compound  case  method  remark  theoretical tensile strength change compared with the solute-free boundary [%]
Σ = 9 (114) symmetric tilt boundary about [1-10] in bcc molybdenum decorated with interstitial boron  boundary decorated with one B atom per 0.21 nm², elongated along its normal at 0 K with the cross-section held fixed, bicrystal cell of 36 sites, smallest width 4.5 Å, interboundary distance 14 Å  PBEsol  not checked against measurements  41.5